First-principles data

When AsGaIn2P2 (I-4m2) is calculated with PET-OMAD-S (machine-learned potential), the compression modulus is 65 GPa. We ran DFT (PBEsol) on As2BGa (P-4m2) and found that its compression modulus is 96 GPa. When NbTaW2 (P4/mmm) is calculated with DFT (PBEsol), the compression modulus is 260 GPa. We ran DFT (PBEsol) on zinc-blende AsGa (F-43m) ((111)-plane biaxial strain: -3%) and found that its compression modulus is 85 GPa. Experiment gives unstrained AsGa (cubic, F-43m) a bulk modulus of 75 GPa.